ordered In0.75Ga0.25As0.5Sb0.375P0.125 (Fmm2) was studied in DFT (r2SCAN), where its theoretical band-gap energy equals 0.0 eV.

The (110) surface of RhNiCuZn (F-43m) (8.2 Å film) was studied in hybrid DFT (HSE06) (remark: doubtful: the k-mesh, or the interpolation on it, may be too coarse), where its workfunction equals 4.6 eV.

Within DFT (r2SCAN), La2MnGaO6 (R-3) is found to have a theoretical band-gap energy of 0.0 eV.

The point defect H_i^{0} in La3AlO (Pm-3m) (40 atoms/cell) was studied in OFR2, where its average DOS within approximately ±0.4 eV of the Fermi level equals 0.689 states/eV per atom.

HfTiSi (P-62m) was studied in HISS, where its theoretical band-gap energy equals 0.0 eV.

Within r2SCAN+D3(BJ), a freestanding sheet of ordered PdTeSe0.5S0.5 is found to have an a-axis lattice constant of 3.821 Å and a thickness between the outermost atoms of 7.694 Å.

Within DFT (PBEsol), Au4In3Sb (Pmm2) is found to have a volume of 21 Å³ per atom.

Within DFT (r2SCAN), the point defect Co_Pd^{0} in Co3PdNi2 (P-6m2) (54 atoms/cell) is found to have an average DOS within approximately ±0.4 eV of the Fermi level of 0.948 states/eV per atom, a spin polarization P close to the Fermi level of -70.54 %, a net spin magnetization integrated over the cell of 70.38 Bohr magnetons and a largest on-site spin moment of 2.098 Bohr magnetons.

VMo4 (R-3m) was studied in mBEEF (remark: doubtful: it includes the strain energy of another functional's geometry), where its E_f equals -0.1 eV/atom.

Bi substituting for S (site 2 of 3) in Cd3HgS3Te (Pmm2) (1 in 12) was studied in DFT (PBEsol), where its theoretical energy separation between the highest filled and lowest empty states equals 0.000 eV.

Within DFT (PBEsol), the point defect Se_Br (next to 2 Tl) in Cs2Tl3Br5 (C2/m) (site fraction 1/15) is found to have a net spin magnetization integrated over the cell of 1 Bohr magnetons and a largest on-site spin moment of 0.344 Bohr magnetons.

The point defect Ru_Ir in TiTaIr2Co4 (P4mm) (site fraction 1/8) was studied in DFT (r2SCAN), where its a-axis lattice constant equals 3.722 Å, its lattice constant c equals 7.245 Å and its relative change in volume per atom equals -0.166 %.

The (010) surface of AuGaTe3 (P-1) (12.8 Å film) was studied in DFT (r2SCAN), where its E_vac − E_CBM equals 4.6 eV.

Cu substituting for Zn in Ca3ZnMnO6 (R-3c) (1 in 4) was studied in GAM (remark: not the ground state), where its net spin magnetization integrated over the cell equals 13 Bohr magnetons and its largest on-site spin moment equals 2.962 Bohr magnetons.

Within r2SCAN+D3(BJ), the point defect v_Se^{0} in NbBSe (R-3m) (24 atoms/cell) is found to have an average DOS within approximately ±0.4 eV of the Fermi level of 0.242 states/eV per atom.

The point defect Mn_Al in AlN (F-43m) (site fraction 1/27) was studied in TASK, where its net spin magnetization integrated over the cell equals 4 Bohr magnetons and its largest on-site spin moment equals 3.801 Bohr magnetons.

A neutral H interstitial in BeCd4SSe4 (R3m) (40-atom cell, from the pure elements) was studied in r2SCAN+rVV10, where its defect formation enthalpy ΔH_f equals 2.2 eV.

Within SOGGA, the point defect Va_Ca^{0} in CaVB4 (P6/mmm) (24 atoms/cell) is found to have an average DOS within approximately ±0.4 eV of the Fermi level of 0.272 states/eV per atom.

ReCoSi (P-62m) was studied in DFT (r2SCAN), where its E_f equals -0.3 eV/atom.

Within PET-OMAD-S (machine-learned potential), the point defect v_Ca^{0} in CaY3Ag4 (P4/mmm) (32-atom supercell, referenced to the pure elements) is found to have a defect formation enthalpy ΔH_f of 2.1 eV.

The point defect Co_Pd in Mg5PdZn2 (Fmmm) (site fraction 1/8) was studied in DFT (PBEsol), where its average DOS within approximately ±0.4 eV of the Fermi level equals 0.367 states/eV per atom and its spin polarization P close to the Fermi level equals -6.51 %.

The point defect C_N (site 4 of 4) in Hf5TiN6 (P2/m) (site fraction 1/12) was studied in DFT (PBEsol), where its average DOS within approximately ±0.4 eV of the Fermi level equals 0.320 states/eV per atom.

Ti substituting for Mo (site 2 of 3) in NbVMo6 (P4/mmm) (1 in 24) was studied in r2SCAN+SOC, where its average DOS within approximately ±0.4 eV of the Fermi level equals 0.565 states/eV per atom.

Within r2SCAN+D4, ordered In0.6Ga0.4P0.4Sb0.6(11-20) surface (R3m) (film 4.3 angstroms in thickness) is found to have an E_vac − E_CBM of 3.7 eV.